Q: What does rVV10 give for HgPO2I [P21/m, #11] (remark: doubtful: it relaxed to a cell whose proportions differ from the given one's by over 8%)?
A: The cell volume per atom is 21.3 A^3/atom.